Relaxed structures from a DFT study of a Si vacancy near the interface of SiO2 on relaxed Si0.25Ge0.75(001)

They can include metastable forms and reference structures, such as a clean host or a free molecule. Learned potentials proposed many of the starting structures, and made any amorphous part.

A periodic cell (Ge140H8O144Si131, charge -1, net moment 1 μB), relaxed in HSE06:
423
Lattice="11.2212 11.2212 0 -11.2212 11.2212 0 0.0683 0.5976 30.4881" pbc="T T T"
O -0.58 5.503 0.111
O -0.612 16.747 0.13
O -0.053 11.565 0.335
O -0.076 0.316 0.364
O 3.598 11.126 0.436
Ge 1.701 7.413 0.493
O -5.833 9.286 0.472
O 5.386 9.298 0.457
O -7.631 11.106 0.467
Ge -4.54 12.393 0.499
Ge 6.692 12.393 0.495
Ge 1.686 18.639 0.505
Si 4.806 4.82 0.733
Si -4.523 6.374 0.736
Si 4.813 16.035 0.723
Si 0.982 1.478 0.823
Si -1.112 10.393 0.773
Si 10.092 10.374 0.835
Si 0.987 12.731 0.83
Si -4.531 17.604 0.753
Si -1.562 4.479 0.898
Si -1.576 15.706 0.919
Si -5.323 8.362 1.73
Si 5.889 8.379 1.723
Si -8.451 11.594 1.831
Si 2.781 11.604 1.809
Ge 2.92 5.81 1.887
Ge 0.11 8.656 1.931
Ge -5.54 14.154 1.935
Ge 5.69 14.154 1.931
Ge 2.921 17.026 1.877
Ge -2.856 11.407 2.007
Ge 8.353 11.415 2.037
Ge 0.109 19.866 1.968
Ge -0.155 3.028 2.123
Ge -0.165 14.255 2.144
Ge -2.877 5.758 2.316
Ge -2.892 16.981 2.338
Ge 1.467 4.405 3.34
Ge -6.918 7.269 3.282
Ge 4.302 7.277 3.287
Ge -4.144 9.821 3.313
Ge 7.064 9.824 3.325
Ge -9.629 10.026 3.32
Ge 1.592 10.032 3.298
Ge -7.045 12.836 3.333
Ge 4.181 12.836 3.325
Ge 1.468 15.63 3.344
Ge -1.344 7.293 3.411
Ge -1.351 18.506 3.435
Ge -1.507 1.602 3.526
Ge -1.517 12.813 3.526
Ge -4.196 15.416 3.59
Ge 7.039 15.421 3.577
Ge 0.052 0.146 4.746
Si 2.918 8.635 4.748
Ge -5.613 11.316 4.677
Ge 5.602 11.32 4.686
Ge 0.053 11.364 4.741
Si 2.84 3.016 4.769
Ge -5.629 5.762 4.777
Ge 0.043 5.801 4.771
Ge 5.584 5.763 4.787
Si -8.296 8.628 4.751
Si -2.727 8.621 4.828
Si 8.486 8.623 4.839
Si 2.842 14.235 4.764
Ge 0.045 17.017 4.784
Si -2.77 2.953 4.993
Si -2.779 14.165 4.998
Ge 1.447 1.604 6.139
Ge -4.144 7.178 6.144
Ge 1.482 7.235 6.127
Si -6.974 9.986 6.145
Si 4.24 9.989 6.15
Ge 1.447 12.825 6.135
Ge 1.486 18.458 6.129
Si -1.347 4.397 6.197
Si 4.188 4.381 6.17
Si -1.347 9.991 6.165
Si 9.873 9.996 6.167
Ge -4.222 12.716 6.196
Ge 7.007 12.724 6.19
Si -1.351 15.61 6.199
Si 4.196 15.603 6.158
Ge -4.148 18.398 6.153
Ge -5.575 8.611 7.537
Ge 5.64 8.611 7.542
Ge -8.355 11.389 7.546
Ge 2.861 11.392 7.55
Ge 5.604 14.21 7.549
Ge 0.043 3.002 7.57
Ge -2.744 5.778 7.58
Ge 2.835 5.786 7.566
Ge 0.036 8.61 7.565
Ge -2.741 11.354 7.579
Ge 8.482 11.362 7.576
Ge -5.624 14.2 7.556
Ge 0.041 14.218 7.571
Ge -2.746 16.994 7.584
Ge 2.844 17.005 7.556
Ge 0.04 19.836 7.563
Ge -1.37 1.598 8.989
Ge -4.157 4.356 8.989
Ge 1.455 4.372 9.008
Ge -6.986 7.214 8.969
Ge -1.38 7.211 9.011
Ge 4.231 7.213 8.977
Ge -9.751 9.991 9.001
Ge -4.156 9.967 8.997
Ge 1.465 9.986 9.001
Ge 7.074 9.969 8.99
Ge -7.011 12.82 9.016
Ge -1.376 12.816 8.99
Ge 4.221 12.828 9.003
Ge -4.163 15.571 8.987
Ge 1.459 15.599 8.995
Ge -1.374 18.437 9.004
Si -2.738 2.991 10.386
Ge 0.016 5.761 10.407
Si -8.351 8.596 10.391
Si -2.784 8.602 10.398
Si 2.863 8.6 10.396
Ge -5.567 11.401 10.405
Ge 0.036 11.399 10.408
Ge 5.659 11.404 10.389
Si -8.365 14.234 10.415
Si -2.745 14.208 10.386
Si 2.863 14.241 10.396
Ge -5.603 16.996 10.381
Ge 0.023 16.986 10.397
Ge 5.627 17.009 10.383
Si -2.775 19.825 10.393
Ge 0.042 22.625 10.412
Si -6.974 9.977 11.745
Si -1.41 9.982 11.725
Si 4.262 9.983 11.731
Si -1.391 21.199 11.726
Si -1.383 4.349 11.774
Ge -4.192 7.218 11.796
Ge 1.474 7.164 11.774
Ge 7.102 12.838 11.785
Ge -9.751 12.852 11.812
Ge -4.147 12.858 11.799
Ge 1.481 12.856 11.783
Si -6.999 15.611 11.776
Si -1.388 15.585 11.754
Si 4.228 15.619 11.764
Ge -4.184 18.429 11.766
Ge 1.475 18.398 11.769
Ge -2.782 5.747 13.14
Ge -0.034 8.57 13.072
Ge -8.298 11.395 13.149
Ge 2.931 11.403 13.125
Ge -2.806 16.949 13.125
Ge -0.024 19.787 13.096
Ge 0.044 3.047 13.234
Ge 2.874 5.761 13.237
Ge -5.634 8.625 13.225
Ge 5.576 8.59 13.184
Ge -2.733 11.387 13.162
Ge 8.506 11.374 13.169
Ge -5.548 14.328 13.192
Ge 0.043 14.269 13.182
Ge 5.668 14.299 13.151
Ge 2.863 16.97 13.227
Ge 1.417 9.975 14.389
Ge 1.42 21.186 14.44
Ge -1.387 7.131 14.545
Ge 7.105 9.925 14.549
Ge -1.403 18.334 14.524
Ge -4.149 10.008 14.608
Ge -1.352 12.846 14.569
Ge 4.358 12.841 14.563
Ge 9.876 12.815 14.617
Ge -6.901 12.865 14.576
Ge 4.227 7.179 14.699
Ge 1.46 15.591 14.714
Ge 7.02 15.695 14.671
Ge -4.261 15.796 14.713
Ge 4.161 18.447 14.692
Ge 1.483 4.386 14.754
Si -2.725 8.581 15.912
Si 2.665 8.606 15.889
Ge 0.119 11.392 15.886
Si 8.437 14.22 15.944
Si -2.756 14.291 15.859
Si -2.737 19.744 15.925
Ge 5.776 11.369 15.973
Ge -5.488 11.462 16.042
Si -8.367 14.06 16.041
Si 2.908 14.118 16.016
Si 2.654 19.834 15.99
Ge 0.1 22.564 15.964
Ge 0.014 5.866 16.133
Ge 0 17.059 16.099
Ge 5.631 17.162 16.177
Ge 5.394 5.772 16.333
Ge 3.774 10.386 16.992
Si -0.94 9.614 17.055
Ge -7.444 10.412 17.067
Si -9.171 12.103 17.139
Si 2.068 12.108 17.085
Si -0.942 20.736 17.087
Si 0.796 7.924 17.241
Si 7.232 12.78 17.326
Si -4.043 12.991 17.278
Si 0.771 19.047 17.284
Ge -1.308 4.186 17.415
Si 6.986 7.361 17.365
Ge -1.311 15.41 17.41
Si 4.295 15.524 17.359
Si -4.097 7.437 17.476
H -0.266 3.169 17.908
O -5.055 14.109 17.938
H -0.286 14.372 17.892
O 8.43 12.164 18.298
O -3.408 17.556 18.324
O -3.263 6.441 18.442
O 6.468 8.524 18.448
O -3.002 12.367 18.401
O -4.742 8.559 18.508
H 3.967 10.042 18.467
H -7.235 10.088 18.544
O -1.451 10.155 18.527
Si 5.554 13.883 18.515
O 3.333 16.309 18.478
O -1.368 21.168 18.626
O 1.872 12.051 18.745
O -9.354 12.045 18.801
O 3.911 4.32 18.928
O 0.964 7.824 18.899
O 4.394 12.789 18.919
O 0.841 18.86 18.939
Si -6.094 14.431 19.133
Si -2.255 5.436 19.201
Si -2.426 16.603 19.151
O 1.414 5.346 19.3
Si -2.316 11.239 19.345
O -6.921 13.045 19.343
Si 8.978 11.079 19.368
O 0.919 16.366 19.613
Si 2.969 12.788 19.679
Si 2.427 15.837 19.732
O -1.023 6.289 19.821
O 2.374 14.258 19.845
Si 2.592 4.429 19.88
Si 0.557 6.602 19.872
Si 6.63 9.147 19.924
Si -8.431 12.797 19.884
O 6.16 14.403 19.925
O -1.35 17.56 19.921
Si -4.592 9.223 19.98
O 7.65 10.397 19.997
O -3.57 10.466 20.023
Si 0.245 17.786 19.994
O 2.01 2.963 20.15
O -3.307 15.793 20.263
O -1.303 11.922 20.436
O -3.071 4.788 20.454
O -6.042 9.729 20.539
O 5.173 9.651 20.469
O 9.936 11.786 20.494
Si -4.794 15.406 20.807
O 7.161 8.049 21.01
Si 6.714 15.476 20.971
O -4.054 8.119 21.054
O 3.224 12.186 21.14
O 3.018 16.358 21.129
O 5.624 16.663 21.087
O 3.849 7.501 21.238
O -5.652 16.747 21.151
O 3.021 4.999 21.325
O -8.172 12.087 21.287
O 4.002 18.741 21.252
O 0.904 6.878 21.421
O 0.634 18.214 21.501
Si 4.361 8.966 21.695
Si 4.24 17.211 21.697
Si 4.175 6.014 21.778
Si -6.825 8.997 21.765
Si -0.665 11.506 21.875
Si 10.47 11.389 21.978
O -1.168 9.992 22.084
O 0.948 11.493 22.101
O 3.092 9.827 22.183
O -4.631 14.519 22.154
O -1.261 21.095 22.163
O -8.153 9.742 22.286
O -10.379 11.337 22.31
Si 2.55 11.352 22.332
O 6.873 14.703 22.372
Si -8.774 11.232 22.489
Si 6.901 8.001 22.605
Si -4.283 8.104 22.658
O 5.462 8.722 22.885
Si 0.486 6.739 22.967
O -5.718 8.817 22.959
O 9.79 12.384 23.049
O -1.284 12.478 22.998
O -4.271 17.704 23.128
Si 0.416 17.984 23.077
O -4.256 6.581 23.178
O -0.702 7.757 23.281
O 4.189 17.085 23.305
O -0.165 5.318 23.375
O 4.167 5.993 23.39
O -3.124 8.899 23.425
Si -1.533 9.104 23.365
O -0.29 16.567 23.409
O 8.033 8.746 23.45
Si -1.626 20.289 23.498
Si -4.771 14.184 23.723
O -0.624 19.059 23.655
O 3.078 11.881 23.772
O 1.782 7.003 23.898
O -8.238 11.774 23.918
Si 6.537 14.29 23.89
O 1.824 18.119 23.855
O -6.092 13.304 23.985
O 5.153 13.479 24.034
O -3.546 13.235 24.148
Si -1.958 13.101 24.317
O -1.351 3.362 24.438
Si 9.264 13.115 24.385
O 7.661 13.251 24.39
Si 3.169 17.501 24.491
Si -1.077 4.914 24.648
Si -4.038 5.939 24.649
Si 3.106 6.355 24.556
O -1.342 14.545 24.576
O -4.791 15.572 24.576
Si -4.137 17.062 24.6
O -1.117 9.806 24.721
O 6.517 15.681 24.739
Si -1.147 16.121 24.708
O -2.444 5.764 24.825
Si 4.067 12.594 24.843
O -1.455 21.178 24.794
Si -7.186 12.541 24.886
O -2.557 16.888 24.887
O 2.839 16.186 25.348
O 2.77 5.002 25.356
O 3.898 18.591 25.436
O 6.389 6.88 25.65
O 3.793 7.418 25.555
O -1.673 12.187 25.615
O -4.703 6.985 25.708
O 9.704 12.337 25.731
O 3.183 13.62 25.716
O -7.997 13.667 25.698
Si -0.952 10.791 25.945
O 4.765 11.563 25.901
O -0.246 5.136 26.008
Si 10.214 10.838 26.02
O -6.489 11.549 25.974
O -0.279 16.414 26.03
O 0.641 10.979 26.147
O 0.606 22.016 26.154
Si 3.233 3.882 26.41
Si -6.056 7.566 26.427
Si 5.136 7.578 26.445
Si 3.242 15.062 26.419
O 5.233 9.153 26.839
O -6.03 9.125 26.879
O 4.683 15.351 27.087
O -6.554 15.455 27.062
Si -6.73 10.551 27.239
Si 4.525 10.582 27.188
O -1.589 10.12 27.273
O 9.571 10.212 27.366
O -8.334 10.409 27.412
O 2.92 10.453 27.361
Si -9.807 11.022 27.538
Si 1.454 11.076 27.537
O 2.221 3.829 27.642
Si -0.475 5.079 27.595
O 2.213 15.079 27.638
Si -0.485 16.311 27.617
O 5.02 6.737 27.823
O -9.875 12.594 27.849
O 4.987 17.888 27.761
O -1.974 5.584 27.958
O 1.412 12.616 27.971
O -1.984 16.804 27.989
O -0.253 3.562 28.156
O -0.252 14.785 28.152
Si -5.976 16.404 28.23
Si 5.252 16.354 28.213
O 0.6 6.103 28.258
O 6.821 15.98 28.331
O 0.592 17.322 28.291
Si 1.198 2.868 28.409
Si 1.211 14.131 28.445
O -4.417 15.991 28.354
O 0.66 10.193 28.636
O 5.06 11.157 28.63
Si -0.894 9.708 28.67
O -6.184 11.136 28.666
Si -0.931 20.946 28.725
O 0.62 21.441 28.697
O -0.866 8.13 28.946
O -0.881 19.356 28.931
Si -3.137 5.434 29.067
Si -3.149 16.656 29.093
Si 0.217 7.054 29.518
Si 0.194 18.287 29.534
O -3.683 6.829 29.734
H -3.804 13.543 29.731
H 7.451 13.546 29.741
O -6.694 16.197 29.662
O 4.547 16.177 29.655
O -3.683 18.055 29.758
O -1.693 10.439 29.863
O 9.488 10.394 29.948
O 1.57 2.848 29.971
O 1.561 14.172 30.012
O -2.541 4.482 30.253
Si -6.114 11.323 30.3
Si 5.116 11.334 30.27
O -2.555 15.7 30.278
H 2.773 9.02 30.425
H 2.752 20.251 30.436

A periodic cell (Ge140H8O144Si131, charge -2), relaxed in HSE06:
423
Lattice="11.2212 11.2212 0 -11.2212 11.2212 0 0.0683 0.5976 30.4881" pbc="T T T"
O -0.589 5.51 0.106
O -0.619 16.753 0.124
O -0.055 11.56 0.335
O -0.074 0.317 0.36
O 3.597 11.123 0.435
Ge 1.698 7.412 0.494
O -5.831 9.285 0.464
O 5.388 9.297 0.453
O -7.63 11.106 0.46
Ge -4.539 12.393 0.499
Ge 6.692 12.395 0.498
Ge 1.684 18.638 0.504
Si -4.521 6.375 0.736
Si -6.414 16.038 0.732
Si 4.814 16.037 0.722
Si 0.983 1.478 0.823
Si -1.113 10.39 0.78
Si 10.094 10.375 0.832
Si 0.987 12.726 0.828
Si -4.53 17.602 0.751
Si -1.562 4.479 0.898
Si -1.575 15.707 0.917
Si -5.323 8.364 1.726
Si 5.889 8.377 1.721
Si -8.449 11.592 1.828
Si 2.78 11.6 1.81
Ge 2.92 5.807 1.887
Ge 0.11 8.653 1.936
Ge -5.541 14.153 1.937
Ge 5.687 14.155 1.932
Ge 2.921 17.026 1.877
Ge -2.857 11.407 2.01
Ge 8.354 11.414 2.036
Ge 0.107 19.866 1.967
Ge -0.154 3.029 2.123
Ge -0.164 14.254 2.138
Ge -2.878 5.756 2.318
Ge -2.893 16.979 2.337
Ge 1.466 4.404 3.343
Ge -6.918 7.27 3.281
Ge 4.302 7.276 3.286
Ge -4.147 9.821 3.314
Ge 7.063 9.822 3.324
Ge -9.629 10.026 3.319
Ge 1.592 10.03 3.301
Ge -7.046 12.833 3.333
Ge 4.179 12.833 3.325
Ge 1.467 15.629 3.343
Ge -1.345 7.29 3.414
Ge -1.353 18.504 3.434
Ge -1.507 1.601 3.526
Ge -1.516 12.814 3.525
Ge -4.196 15.415 3.591
Ge 7.036 15.42 3.579
Ge 0.052 0.145 4.748
Si 2.917 8.632 4.749
Ge -5.614 11.315 4.68
Ge 5.6 11.319 4.686
Ge 0.051 11.363 4.742
Si 2.838 3.013 4.771
Ge -5.632 5.761 4.778
Ge 0.042 5.799 4.775
Ge 5.582 5.761 4.789
Si -8.297 8.627 4.751
Si -2.73 8.62 4.829
Si 8.484 8.62 4.839
Si 2.838 14.231 4.763
Ge 0.043 17.015 4.784
Si -2.772 2.951 4.994
Si -2.779 14.163 4.999
Ge 1.446 1.602 6.143
Ge -4.146 7.177 6.146
Ge 1.482 7.233 6.131
Si -6.977 9.985 6.147
Ge 1.444 12.822 6.138
Ge 1.484 18.457 6.13
Si -1.349 4.394 6.199
Si 4.187 4.379 6.172
Si -1.35 9.99 6.167
Si 4.239 9.986 6.151
Si 9.87 9.994 6.167
Ge -4.223 12.715 6.199
Ge 7.004 12.721 6.192
Si -1.353 15.609 6.201
Si 4.191 15.6 6.155
Ge -4.15 18.396 6.156
Ge -5.578 8.609 7.539
Ge 5.636 8.607 7.545
Ge 5.598 14.208 7.546
Ge 0.041 3.001 7.574
Ge -2.747 5.776 7.583
Ge 2.832 5.782 7.571
Ge 0.033 8.608 7.568
Ge -8.357 11.387 7.551
Ge -2.744 11.351 7.582
Ge 2.858 11.387 7.552
Ge 8.48 11.359 7.578
Ge -5.627 14.198 7.561
Ge 0.037 14.215 7.574
Ge -2.748 16.991 7.587
Ge 2.841 17.001 7.556
Ge 0.038 19.834 7.565
Ge -1.372 1.595 8.991
Ge 1.453 4.368 9.014
Ge -6.99 7.21 8.968
Ge -1.38 7.207 9.016
Ge 4.229 7.209 8.982
Ge -9.756 9.989 9.004
Ge -4.161 9.967 9.002
Ge 1.463 9.981 9.006
Ge 7.071 9.965 8.992
Ge -7.014 12.819 9.023
Ge -1.381 12.816 8.996
Ge 4.218 12.825 9.003
Ge -4.167 15.569 8.993
Ge 1.454 15.598 8.998
Ge 7.057 15.575 8.987
Ge -1.377 18.435 9.006
Si -2.745 2.991 10.381
Ge 0.014 5.756 10.414
Si -8.351 8.593 10.389
Si -2.786 8.6 10.4
Si 2.859 8.592 10.403
Ge -11.179 11.405 10.416
Ge -5.571 11.398 10.413
Ge 0.033 11.396 10.412
Ge 5.655 11.4 10.391
Si -8.369 14.23 10.425
Si -2.753 14.204 10.395
Si 2.86 14.239 10.396
Ge -5.609 16.99 10.39
Ge 0.018 16.983 10.402
Ge 5.625 17.009 10.384
Si -2.78 19.82 10.396
Si -6.986 9.977 11.747
Si -1.414 9.981 11.729
Si 4.262 9.975 11.734
Si -1.395 21.197 11.723
Si -1.39 4.339 11.772
Ge 1.479 7.149 11.788
Ge -4.195 7.22 11.801
Ge -9.756 12.848 11.824
Ge 7.1 12.834 11.784
Ge -4.161 12.862 11.813
Ge 1.478 12.854 11.786
Si -7.002 15.607 11.789
Si -1.396 15.585 11.761
Si 4.225 15.619 11.764
Ge -4.187 18.424 11.773
Ge 1.471 18.399 11.769
Ge -2.781 5.745 13.137
Ge -0.037 8.563 13.071
Ge 2.928 11.398 13.125
Ge 5.667 14.296 13.149
Ge -2.819 16.94 13.14
Ge -0.025 19.791 13.096
Ge 0.044 3.06 13.238
Ge -5.637 8.632 13.226
Ge 5.567 8.578 13.194
Ge -8.284 11.405 13.161
Ge -2.739 11.387 13.164
Ge 8.505 11.373 13.17
Ge -5.574 14.311 13.219
Ge 0.04 14.268 13.185
Ge 2.862 16.972 13.226
Ge 2.857 5.732 13.263
Ge 1.414 9.968 14.388
Ge 1.415 21.196 14.433
Ge -1.383 7.12 14.55
Ge 7.107 9.918 14.545
Ge -1.407 18.338 14.52
Ge -4.158 10.018 14.618
Ge -1.359 12.847 14.573
Ge 4.357 12.838 14.562
Ge 9.886 12.805 14.611
Ge -6.964 12.9 14.628
Ge 4.227 7.155 14.711
Ge 1.456 15.596 14.715
Ge 7.022 15.691 14.668
Ge -4.286 15.799 14.73
Ge 4.158 18.453 14.691
Ge 1.528 4.298 14.79
Si -2.727 8.579 15.904
Si 2.664 8.596 15.885
Ge 0.113 11.386 15.884
Si 8.444 14.215 15.935
Si -2.763 14.297 15.86
Si -2.718 19.759 15.928
Ge 5.777 11.364 15.969
Ge -5.504 11.481 16.04
Si 2.903 14.116 16.014
Si 2.656 19.851 15.983
Ge 0.12 22.579 15.976
Ge 0.043 5.842 16.106
Ge -0.001 17.071 16.099
Si -8.207 14.202 16.217
Ge 5.63 17.16 16.169
Ge 5.393 5.787 16.39
Ge 3.772 10.38 16.985
Si -0.941 9.602 17.052
Ge -7.47 10.442 17.06
Si 2.065 12.102 17.078
Si -9.147 12.196 17.072
Si -0.93 20.756 17.076
Si 0.791 7.906 17.231
Si 7.232 12.781 17.318
Si -4.044 12.992 17.281
Si 0.778 19.064 17.274
Ge -1.302 4.189 17.402
Si 6.997 7.396 17.355
Ge -1.319 15.426 17.407
Si 4.295 15.523 17.354
Si -4.096 7.434 17.469
H -0.272 3.167 17.91
H -0.293 14.392 17.9
O -5.016 14.129 17.966
O 8.425 12.169 18.299
O -3.404 17.591 18.332
O -3.262 6.444 18.443
O 6.488 8.564 18.448
O -2.995 12.356 18.396
O -4.746 8.554 18.501
H 3.965 10.042 18.462
H -7.262 10.098 18.535
O -1.445 10.143 18.53
Si 5.553 13.882 18.508
O 3.339 16.307 18.481
O -1.37 21.173 18.621
O 1.869 12.043 18.741
O -9.338 12.1 18.752
O 0.961 7.812 18.891
O 4.39 12.792 18.917
O 0.859 18.872 18.932
O 3.947 4.367 19.02
Si -6.074 14.453 19.145
Si -2.422 16.633 19.148
Si -2.251 5.432 19.19
O 1.419 5.341 19.347
Si -2.315 11.23 19.34
Si 8.986 11.088 19.363
O -6.893 13.066 19.358
O 0.925 16.379 19.617
Si 2.963 12.789 19.671
Si 2.427 15.836 19.73
O -1.025 6.282 19.829
O 2.357 14.256 19.834
Si 2.606 4.438 19.935
Si 0.554 6.605 19.88
Si 6.643 9.169 19.927
Si -8.415 12.805 19.856
O 6.153 14.399 19.924
O -1.337 17.585 19.917
Si -4.594 9.216 19.971
O 7.665 10.416 20.021
O -3.568 10.456 20.022
Si 0.256 17.805 19.986
O 2.043 2.966 20.203
O -3.288 15.83 20.278
O -3.071 4.782 20.444
O -1.305 11.912 20.439
O -6.043 9.719 20.539
O 5.183 9.667 20.477
O 9.952 11.799 20.485
Si -4.768 15.413 20.819
O -4.057 8.107 21.043
O 7.165 8.062 21.014
Si 6.716 15.472 20.963
O 3.216 12.195 21.137
O 3.023 16.339 21.133
O 5.627 16.66 21.087
O -8.166 12.038 21.236
O -5.643 16.737 21.192
O 3.996 18.73 21.25
O 3.87 7.507 21.254
O 3.006 5.025 21.387
O 0.886 6.921 21.427
O 0.647 18.234 21.495
Si 4.374 8.978 21.701
Si 4.241 17.202 21.694
Si 4.188 6.022 21.806
Si -6.826 8.986 21.761
Si -0.666 11.499 21.876
Si 10.484 11.401 21.967
O -1.159 9.981 22.085
O 0.946 11.493 22.109
O 3.099 9.834 22.185
O -4.578 14.523 22.167
O -1.251 21.107 22.155
O -8.149 9.729 22.3
O -10.369 11.344 22.312
Si 2.55 11.357 22.329
O 6.878 14.701 22.367
Si -8.762 11.228 22.467
Si 6.91 8.019 22.608
Si -4.283 8.09 22.645
O 5.474 8.743 22.895
Si 0.495 6.759 22.975
O -5.718 8.799 22.954
O 9.802 12.394 23.041
O -1.293 12.463 23.004
O -4.258 17.725 23.138
Si 0.427 18.004 23.069
O -4.251 6.569 23.171
O -0.68 7.777 23.34
O 4.193 17.08 23.305
O -0.157 5.335 23.374
O 4.196 6.02 23.421
O -3.125 8.883 23.413
Si -1.538 9.109 23.373
O -0.282 16.589 23.405
O 8.044 8.764 23.451
Si -1.614 20.306 23.491
Si -4.748 14.193 23.731
O -0.609 19.08 23.654
O 3.079 11.887 23.771
O 1.798 7.013 23.9
O -8.219 11.792 23.888
Si 6.546 14.288 23.885
O 1.834 18.132 23.853
O -6.078 13.322 23.984
O 5.163 13.475 24.034
O -3.539 13.233 24.184
Si -1.947 13.11 24.321
O -1.345 3.374 24.425
Si 9.276 13.123 24.376
O 7.672 13.251 24.386
O -1.338 14.564 24.538
Si 3.174 17.506 24.488
Si -1.069 4.924 24.643
Si -4.032 5.936 24.644
Si 3.115 6.367 24.569
O -4.773 15.583 24.582
Si -4.127 17.076 24.605
O -1.173 9.847 24.724
O 6.526 15.677 24.739
Si -1.14 16.136 24.698
O -2.438 5.769 24.825
Si 4.072 12.597 24.84
O -1.446 21.197 24.788
Si -7.177 12.552 24.871
O -2.546 16.907 24.894
O 2.835 16.194 25.349
O 2.771 5.01 25.36
O 3.905 18.593 25.435
O 3.79 7.426 25.582
O -1.628 12.231 25.638
O 6.394 6.887 25.659
O -4.697 6.985 25.702
O 9.723 12.353 25.726
O 3.191 13.628 25.711
O -7.992 13.673 25.689
O 4.763 11.565 25.903
O -0.242 5.137 26.008
Si -0.95 10.81 25.953
Si 10.226 10.852 26.015
O -6.489 11.555 25.963
O -0.273 16.408 26.027
O 0.65 10.946 26.142
O 0.618 22.023 26.15
Si 3.237 3.885 26.406
Si -6.048 7.57 26.422
Si 3.244 15.069 26.415
Si 5.143 7.583 26.457
O 5.244 9.159 26.85
O -6.019 9.132 26.869
O 4.683 15.364 27.083
O -6.55 15.461 27.059
Si -6.722 10.557 27.23
Si 4.53 10.587 27.193
O -1.589 10.144 27.283
O 9.582 10.225 27.36
O -8.325 10.408 27.408
O 2.925 10.45 27.369
Si -9.797 11.024 27.536
Si 1.457 11.068 27.534
O 2.228 3.828 27.641
Si -0.472 5.077 27.594
O 2.215 15.076 27.635
Si -0.483 16.31 27.613
O 5.03 6.74 27.835
O 4.997 17.898 27.76
O -9.864 12.595 27.85
O 1.404 12.614 27.947
O -1.972 5.58 27.958
O -1.982 16.803 27.985
O -0.251 14.784 28.15
O -0.247 3.559 28.151
Si -5.972 16.403 28.232
Si 5.255 16.363 28.212
O 0.602 6.099 28.26
O 6.822 15.981 28.33
O 0.593 17.321 28.289
Si 1.205 2.869 28.409
Si 1.211 14.125 28.438
O -4.413 15.987 28.353
O 0.662 10.197 28.642
O 5.064 11.166 28.632
Si -0.892 9.714 28.673
O -6.178 11.141 28.659
Si -0.924 20.951 28.718
O 0.629 21.441 28.692
O -0.862 8.132 28.931
O -0.877 19.36 28.919
Si -3.135 5.434 29.067
Si -3.146 16.654 29.091
Si 0.216 7.055 29.515
Si 0.194 18.289 29.53
O -3.68 6.829 29.734
H -3.804 13.543 29.73
H 7.446 13.544 29.739
O -6.692 16.191 29.661
O 4.547 16.185 29.651
O -3.681 18.052 29.755
O -1.694 10.43 29.871
O 9.494 10.395 29.942
O 1.572 2.851 29.971
O 1.565 14.156 30.003
O -2.54 4.48 30.253
Si -6.112 11.325 30.295
Si 5.117 11.336 30.274
O -2.552 15.697 30.275
H 2.77 9.018 30.423
H 2.75 20.249 30.432
